Relaxed structures from a DFT study of Ni on Ga's site at the Ga core of the perfect 60° dislocation in GaAs (F-43m)

They can include metastable forms and reference structures, such as a clean host or a free molecule. Learned potentials proposed many of the starting structures, and made any amorphous part.

The defect in the dipole's cell (As288Ga287Ni, charge +1, net moment 0.1 μB), relaxed in r2SCAN:
576
Lattice="18.9511 -19.7375 -0.8986 22.6495 19.7375 0.508 0 0 16.0337" pbc="T T T"
As 24.889 -0.427 -0.21
As 23.029 -3.704 0.009
Ga 18.344 -2.878 -0.005
Ga 25.34 -2.871 0.016
Ga 23.189 -6.17 0.138
As 16.104 -3.75 0.084
As 20.633 -16.862 0.215
Ga 23.017 -16.027 0.209
As 23.185 -13.561 0.238
As 25.604 -10.281 0.229
Ga 20.93 -9.452 0.223
As 20.88 -6.99 0.161
As 27.951 -6.936 0.2
Ga 16.274 -6.191 0.223
As 30.308 -3.481 0.172
Ga 16.093 -16.035 0.283
As 16.266 -13.582 0.336
Ga 25.551 -12.771 0.251
Ga 18.574 -12.741 0.271
As 18.624 -10.284 0.27
Ga 27.95 -9.452 0.267
Ga 30.29 -6.025 0.261
Ga 14.076 -9.475 0.391
As 14.017 -7.053 0.393
Ga 11.644 -3.013 0.416
As 11.137 -0.639 0.384
As 11.792 -10.281 0.519
Ga 32.799 -2.785 0.462
Ga 9.476 -6.367 0.625
As 7.164 -7.05 0.73
As 9.47 -3.985 0.75
As 40.401 -0.437 0.671
As 33.296 -0.333 0.717
Ga 35.812 0.472 0.742
Ga 5.167 -2.856 0.88
As 36.416 2.878 0.866
Ga 32.183 3.964 1.033
Ga 34.457 7.053 0.97
As 5.703 -0.44 1.075
Ga 8.132 0.332 1.07
Ga 1.179 0.442 1.051
As 8.819 2.743 1.139
As 32.154 6.356 1.08
As 29.943 3.134 1.151
As 11.315 5.998 1.248
Ga 27.571 7.072 1.249
Ga 29.818 10.28 1.171
Ga 11.357 3.448 1.265
Ga 13.652 6.918 1.324
As 13.656 9.439 1.27
As 27.527 9.493 1.263
Ga 15.998 10.272 1.345
As 16.057 12.763 1.35
Ga 25.33 13.589 1.343
Ga 25.468 3.736 1.414
As 18.408 6.152 1.406
As 25.323 6.182 1.355
Ga 20.714 6.981 1.403
As 20.669 9.443 1.375
Ga 22.974 10.28 1.352
As 23.026 12.737 1.381
Ga 18.417 13.557 1.394
As 25.499 16.041 1.424
As 14.45 -0.541 1.544
As 16.258 2.833 1.461
As 23.229 2.856 1.506
Ga 18.561 3.685 1.491
As 18.606 16.023 1.458
Ga 20.981 16.861 1.467
As 21.39 -0.439 1.748
Ga 16.683 0.386 1.667
Ga 23.654 0.417 1.736
As 28.502 -0.325 1.784
Ga 30.638 0.889 1.784
As 19.527 -3.715 2.021
Ga 21.807 -2.882 1.982
As 26.624 -3.647 2.06
Ga 14.935 -2.926 2.07
Ga 28.972 -2.77 2.121
Ga 19.524 -16.022 2.225
Ga 22.038 -12.733 2.242
As 22.095 -10.267 2.229
Ga 24.427 -9.452 2.223
As 17.423 -7.014 2.228
As 24.397 -6.973 2.158
Ga 19.704 -6.172 2.157
Ga 26.726 -6.133 2.182
As 17.182 -16.884 2.266
As 19.706 -13.564 2.267
As 29.118 -10.324 2.291
Ga 17.482 -9.464 2.279
As 31.473 -6.895 2.3
Ga 15.167 -12.742 2.356
As 15.195 -10.303 2.381
Ga 12.874 -6.261 2.414
Ga 33.843 -6.109 2.445
As 12.75 -3.848 2.4
Ga 10.643 -9.518 2.546
As 33.983 -3.613 2.487
As 10.616 -7.12 2.603
Ga 36.422 -2.858 2.56
As 36.92 -0.426 2.699
Ga 39.317 0.423 2.678
Ni 32.752 0.696 2.671
Ga 6.074 -6.207 2.758
Ga 8.459 -3.093 2.796
As 6.157 -3.776 2.86
Ga 35.372 3.763 2.893
As 2.257 -0.415 3.048
As 33.086 2.963 3.035
As 35.518 6.194 2.96
As 9.044 -0.726 3.098
Ga 4.639 0.436 3.077
As 5.198 2.862 3.109
Ga 7.649 3.618 3.138
Ga 31.004 7.114 3.1
Ga 28.792 3.882 3.184
As 7.758 6.109 3.161
As 28.731 6.296 3.229
Ga 10.138 6.885 3.232
As 30.97 9.516 3.153
As 12.67 2.704 3.308
As 24.116 9.453 3.348
Ga 12.487 10.313 3.254
Ga 26.396 10.305 3.281
As 26.426 12.741 3.331
Ga 13.149 0.236 3.427
As 26.624 2.903 3.42
Ga 14.991 3.634 3.422
As 14.88 6.12 3.352
As 21.888 6.158 3.411
Ga 17.207 6.966 3.396
Ga 24.168 7.003 3.361
As 17.178 9.445 3.358
Ga 19.507 10.264 3.378
As 19.568 12.731 3.395
Ga 21.897 13.564 3.394
Ga 24.424 16.889 3.442
As 19.776 2.856 3.519
Ga 22.053 3.701 3.491
As 22.089 16.023 3.461
As 17.911 -0.444 3.717
Ga 20.177 0.409 3.709
Ga 27.149 0.495 3.695
As 24.9 -0.425 3.76
As 23.029 -3.703 4.016
Ga 18.343 -2.878 4.002
Ga 25.338 -2.868 4.017
Ga 23.19 -6.169 4.146
As 16.103 -3.75 4.092
As 20.634 -16.861 4.221
Ga 23.018 -16.026 4.216
As 23.187 -13.559 4.245
As 25.608 -10.276 4.237
Ga 20.932 -9.45 4.231
As 20.881 -6.988 4.169
As 27.961 -6.923 4.21
Ga 16.273 -6.191 4.231
As 30.341 -3.444 4.187
Ga 16.108 -16.029 4.28
As 16.274 -13.578 4.344
Ga 25.553 -12.767 4.259
Ga 18.579 -12.738 4.277
As 18.626 -10.282 4.278
Ga 27.954 -9.443 4.275
Ga 30.302 -5.996 4.274
Ga 14.073 -9.477 4.399
As 14.016 -7.054 4.401
Ga 11.645 -3.015 4.425
As 11.137 -0.641 4.392
As 11.788 -10.282 4.529
Ga 32.852 -2.65 4.465
Ga 9.476 -6.367 4.634
As 7.163 -7.048 4.738
As 40.403 -0.435 4.671
As 33.398 -0.182 4.678
Ga 35.853 0.466 4.708
As 9.47 -3.985 4.758
Ga 5.166 -2.857 4.888
As 36.444 2.875 4.858
Ga 32.142 3.976 5.037
Ga 34.443 7.051 4.982
As 5.7 -0.44 5.083
Ga 8.127 0.331 5.079
Ga 1.18 0.441 5.056
As 8.819 2.742 5.147
As 32.133 6.364 5.087
As 29.911 3.117 5.184
Ga 27.572 7.071 5.248
Ga 29.817 10.282 5.178
Ga 11.358 3.449 5.273
As 11.315 5.999 5.257
Ga 13.652 6.92 5.332
As 13.657 9.442 5.279
As 27.526 9.492 5.268
Ga 25.33 13.589 5.35
Ga 25.464 3.735 5.417
As 18.408 6.151 5.413
As 25.323 6.182 5.36
Ga 20.715 6.981 5.41
As 20.67 9.443 5.382
Ga 15.998 10.275 5.351
Ga 22.975 10.28 5.359
As 23.026 12.737 5.388
As 16.058 12.769 5.351
Ga 18.419 13.562 5.4
As 25.498 16.041 5.431
As 16.258 2.833 5.469
As 23.226 2.856 5.508
Ga 18.562 3.685 5.497
As 18.605 16.028 5.458
Ga 20.981 16.863 5.472
As 14.451 -0.54 5.552
As 21.395 -0.438 5.747
Ga 16.684 0.385 5.673
Ga 23.662 0.418 5.72
As 28.308 -0.36 5.78
As 19.527 -3.712 6.028
Ga 21.806 -2.88 5.988
As 26.612 -3.66 6.067
Ga 14.935 -2.925 6.078
Ga 28.956 -2.777 6.117
Ga 30.302 0.905 6.089
Ga 19.527 -16.022 6.232
As 22.094 -10.268 6.237
Ga 24.425 -9.455 6.231
As 17.427 -7.009 6.236
As 24.393 -6.978 6.166
Ga 19.706 -6.168 6.165
Ga 26.72 -6.14 6.19
As 17.187 -16.883 6.27
As 19.707 -13.564 6.274
Ga 22.039 -12.734 6.25
As 29.119 -10.32 6.298
Ga 17.489 -9.456 6.287
As 31.477 -6.887 6.308
Ga 15.183 -12.723 6.362
As 15.204 -10.289 6.389
Ga 12.874 -6.261 6.423
Ga 33.846 -6.098 6.441
As 12.75 -3.848 6.409
As 34 -3.597 6.477
Ga 10.641 -9.516 6.556
As 10.616 -7.118 6.612
Ga 36.436 -2.853 6.569
As 36.943 -0.423 6.69
Ga 39.329 0.423 6.683
Ga 6.074 -6.206 6.766
Ga 8.458 -3.093 6.804
Ga 32.598 0.748 6.816
As 6.156 -3.775 6.869
Ga 35.461 3.798 6.885
As 33.171 3.105 7.019
As 35.542 6.22 6.964
As 9.045 -0.726 7.105
As 2.257 -0.415 7.055
Ga 4.639 0.436 7.085
As 5.198 2.863 7.116
Ga 7.649 3.619 7.146
Ga 30.995 7.121 7.111
Ga 28.76 3.912 7.186
As 7.758 6.111 7.169
As 28.717 6.317 7.245
Ga 10.139 6.888 7.24
As 30.966 9.522 7.163
As 12.67 2.705 7.316
Ga 12.489 10.317 7.262
Ga 26.395 10.307 7.287
As 26.425 12.743 7.338
Ga 13.149 0.236 7.435
As 26.602 2.911 7.436
Ga 14.993 3.634 7.43
As 14.881 6.12 7.36
As 21.888 6.158 7.418
Ga 17.208 6.966 7.402
Ga 24.167 7.004 7.367
As 17.179 9.446 7.363
As 24.115 9.455 7.356
Ga 19.509 10.264 7.385
As 19.569 12.732 7.401
Ga 21.898 13.565 7.401
Ga 24.425 16.889 7.449
As 19.774 2.856 7.526
Ga 22.05 3.7 7.497
As 22.089 16.024 7.466
As 17.912 -0.444 7.723
Ga 20.177 0.409 7.711
Ga 27.06 0.495 7.722
As 24.838 -0.435 7.781
As 23.022 -3.709 8.024
Ga 18.343 -2.878 8.01
Ga 25.329 -2.873 8.025
As 16.103 -3.75 8.1
As 20.636 -16.861 8.229
Ga 23.018 -16.026 8.224
As 25.608 -10.277 8.245
Ga 20.931 -9.452 8.239
As 20.879 -6.991 8.178
As 27.96 -6.925 8.218
Ga 16.273 -6.19 8.24
Ga 23.186 -6.173 8.154
As 30.339 -3.44 8.195
Ga 16.12 -16.034 8.291
As 23.187 -13.559 8.254
Ga 25.553 -12.768 8.268
Ga 18.581 -12.739 8.286
As 18.627 -10.283 8.286
Ga 27.954 -9.444 8.284
Ga 30.301 -5.997 8.281
As 16.277 -13.579 8.351
Ga 14.073 -9.475 8.408
As 14.016 -7.053 8.41
Ga 11.644 -3.012 8.433
As 11.137 -0.638 8.402
As 11.789 -10.282 8.537
Ga 32.874 -2.739 8.495
Ga 9.476 -6.365 8.643
As 7.163 -7.046 8.748
As 40.411 -0.434 8.68
Ga 35.911 0.446 8.718
As 9.47 -3.984 8.767
As 33.51 -0.323 8.761
Ga 5.165 -2.856 8.898
As 36.46 2.87 8.866
Ga 32.136 3.985 9.048
Ga 34.447 7.051 8.988
As 5.699 -0.439 9.093
Ga 8.129 0.332 9.087
Ga 1.184 0.442 9.065
As 32.133 6.371 9.094
As 8.818 2.743 9.156
As 29.899 3.129 9.176
Ga 29.815 10.284 9.189
Ga 11.358 3.449 9.282
As 11.315 5.999 9.265
Ga 13.653 6.92 9.34
Ga 27.56 7.086 9.261
As 13.658 9.442 9.286
As 27.521 9.503 9.279
Ga 25.447 3.741 9.43
As 18.41 6.152 9.421
As 25.316 6.187 9.372
Ga 20.717 6.981 9.419
As 20.67 9.444 9.391
Ga 15.999 10.276 9.354
Ga 22.975 10.28 9.368
As 23.025 12.739 9.398
As 16.059 12.771 9.352
Ga 18.42 13.56 9.407
Ga 25.33 13.589 9.36
As 25.497 16.042 9.441
As 16.261 2.833 9.478
As 23.214 2.858 9.521
Ga 18.564 3.685 9.507
As 18.613 16.026 9.467
Ga 20.986 16.865 9.481
As 14.454 -0.54 9.561
Ga 16.689 0.386 9.682
Ga 23.627 0.418 9.74
As 21.371 -0.442 9.762
As 28.28 -0.361 9.781
As 19.523 -3.716 10.037
Ga 21.801 -2.884 9.998
As 26.608 -3.661 10.074
Ga 14.936 -2.925 10.087
Ga 28.952 -2.776 10.125
Ga 30.264 0.914 10.069
Ga 19.532 -16.022 10.243
As 22.094 -10.269 10.246
Ga 24.425 -9.456 10.239
As 17.424 -7.011 10.245
As 24.392 -6.979 10.174
Ga 19.704 -6.171 10.174
Ga 26.719 -6.142 10.197
As 17.197 -16.883 10.283
As 19.709 -13.564 10.283
Ga 22.039 -12.735 10.259
As 29.118 -10.324 10.307
Ga 17.487 -9.458 10.295
As 31.476 -6.895 10.315
Ga 15.183 -12.727 10.368
As 15.202 -10.292 10.397
Ga 12.874 -6.26 10.431
As 12.751 -3.847 10.417
Ga 33.852 -6.129 10.458
As 34.012 -3.646 10.504
Ga 10.642 -9.516 10.563
As 10.617 -7.118 10.62
Ga 36.445 -2.867 10.581
As 36.969 -0.435 10.71
Ga 39.345 0.421 10.698
Ga 6.074 -6.207 10.777
Ga 8.459 -3.092 10.813
Ga 32.563 0.732 10.786
As 6.156 -3.776 10.877
Ga 35.461 3.792 10.886
As 33.172 3.084 11.012
As 35.541 6.214 10.969
As 9.044 -0.726 11.115
As 2.249 -0.412 11.07
Ga 4.634 0.436 11.096
As 5.194 2.862 11.127
Ga 30.996 7.122 11.119
Ga 7.647 3.618 11.155
Ga 28.751 3.924 11.183
As 7.757 6.109 11.178
Ga 10.138 6.885 11.248
As 30.967 9.522 11.173
As 12.671 2.704 11.324
As 28.714 6.326 11.25
Ga 12.487 10.311 11.269
Ga 26.394 10.308 11.301
As 26.425 12.743 11.349
Ga 13.15 0.236 11.443
As 26.599 2.913 11.44
Ga 14.993 3.634 11.438
As 14.881 6.119 11.368
As 21.887 6.158 11.431
Ga 17.208 6.966 11.41
Ga 24.166 7.005 11.382
As 17.179 9.447 11.37
As 24.114 9.455 11.367
Ga 19.508 10.266 11.394
As 19.567 12.734 11.412
Ga 21.896 13.567 11.411
As 19.775 2.856 11.54
Ga 22.05 3.701 11.514
As 22.086 16.027 11.48
Ga 24.422 16.89 11.46
As 17.913 -0.443 11.738
Ga 20.178 0.41 11.732
Ga 27.041 0.494 11.726
As 24.825 -0.438 11.79
As 23.019 -3.711 12.032
Ga 18.344 -2.878 12.02
Ga 25.325 -2.876 12.033
As 16.104 -3.75 12.11
As 20.631 -16.861 12.244
Ga 23.015 -16.027 12.236
Ga 20.93 -9.453 12.248
As 20.877 -6.992 12.186
As 27.958 -6.93 12.225
Ga 16.273 -6.191 12.249
Ga 23.184 -6.175 12.162
As 30.335 -3.45 12.199
Ga 16.118 -16.035 12.298
As 23.185 -13.561 12.264
Ga 25.551 -12.77 12.277
Ga 18.579 -12.74 12.294
As 18.625 -10.284 12.295
As 25.606 -10.279 12.254
Ga 27.953 -9.448 12.292
Ga 30.299 -6.007 12.288
As 16.276 -13.581 12.358
Ga 14.073 -9.476 12.415
As 14.016 -7.054 12.418
Ga 11.645 -3.015 12.442
As 11.138 -0.64 12.408
As 11.789 -10.285 12.544
Ga 32.866 -2.761 12.498
Ga 9.477 -6.366 12.651
As 40.393 -0.433 12.709
As 33.505 -0.341 12.719
Ga 35.905 0.444 12.719
As 7.164 -7.049 12.758
As 9.471 -3.985 12.775
Ga 5.165 -2.857 12.906
As 36.458 2.866 12.869
Ga 32.141 3.971 13.044
Ga 34.448 7.048 12.993
As 5.698 -0.44 13.101
Ga 8.126 0.331 13.095
Ga 1.174 0.442 13.085
As 32.136 6.358 13.098
As 8.818 2.741 13.164
As 29.897 3.132 13.162
Ga 29.818 10.28 13.201
Ga 11.357 3.448 13.289
As 11.315 5.997 13.273
Ga 13.652 6.917 13.348
Ga 27.567 7.079 13.276
As 13.658 9.437 13.294
As 27.525 9.498 13.291
Ga 25.462 3.738 13.446
As 18.407 6.153 13.43
As 25.321 6.184 13.384
Ga 20.714 6.981 13.429
As 20.669 9.444 13.4
Ga 16.001 10.266 13.368
Ga 22.973 10.281 13.378
As 23.025 12.739 13.406
As 16.061 12.755 13.37
Ga 18.418 13.558 13.421
Ga 25.329 13.59 13.369
As 25.497 16.042 13.449
As 16.258 2.833 13.487
As 23.225 2.857 13.536
Ga 18.561 3.686 13.517
As 18.606 16.026 13.489
Ga 20.981 16.864 13.496
As 14.451 -0.54 13.569
Ga 16.684 0.386 13.693
As 21.392 -0.437 13.782
As 28.27 -0.375 13.774
Ga 23.658 0.42 13.769
As 19.527 -3.713 14.047
Ga 21.807 -2.881 14.01
Ga 30.25 0.905 14.012
As 26.604 -3.667 14.081
Ga 14.935 -2.925 14.095
Ga 28.946 -2.79 14.128
Ga 24.423 -9.458 14.248
As 24.389 -6.982 14.183
Ga 19.705 -6.169 14.183
Ga 26.717 -6.147 14.204
As 17.175 -16.884 14.3
Ga 19.519 -16.024 14.256
As 19.703 -13.566 14.294
Ga 22.035 -12.736 14.268
As 22.092 -10.271 14.255
As 29.116 -10.327 14.315
Ga 17.487 -9.458 14.303
As 17.426 -7.011 14.253
As 31.474 -6.904 14.322
Ga 15.18 -12.729 14.375
As 15.202 -10.293 14.405
Ga 12.875 -6.262 14.439
As 12.751 -3.849 14.426
Ga 33.847 -6.134 14.468
As 33.995 -3.649 14.518
Ga 10.644 -9.518 14.571
As 10.617 -7.12 14.628
Ga 36.422 -2.864 14.599
Ga 39.304 0.424 14.726
Ga 32.55 0.711 14.723
Ga 6.074 -6.207 14.784
Ga 8.459 -3.093 14.821
As 36.894 -0.425 14.752
As 6.156 -3.776 14.885
Ga 35.454 3.785 14.889
As 33.169 3.061 15.013
As 35.539 6.209 14.976
As 9.045 -0.727 15.121
As 2.257 -0.416 15.078
Ga 4.639 0.436 15.104
As 5.197 2.862 15.135
Ga 31.009 7.108 15.129
Ga 7.648 3.618 15.163
Ga 28.781 3.904 15.198
As 7.757 6.108 15.187
As 30.972 9.512 15.183
As 12.669 2.704 15.333
As 28.728 6.311 15.262
Ga 10.138 6.883 15.256
Ga 12.486 10.306 15.276
Ga 26.395 10.307 15.31
Ga 14.992 3.634 15.447
As 14.88 6.119 15.377
As 21.887 6.158 15.438
Ga 17.207 6.965 15.421
Ga 24.167 7.005 15.39
As 17.178 9.444 15.384
As 24.114 9.455 15.375
Ga 19.507 10.263 15.404
As 19.568 12.73 15.422
As 26.425 12.742 15.357
Ga 21.897 13.564 15.42
Ga 13.149 0.236 15.451
As 19.775 2.857 15.547
As 26.625 2.901 15.455
Ga 22.052 3.701 15.522
As 22.089 16.023 15.488
Ga 24.424 16.888 15.469
As 17.911 -0.444 15.745
Ga 20.175 0.41 15.74
Ga 27.132 0.492 15.778
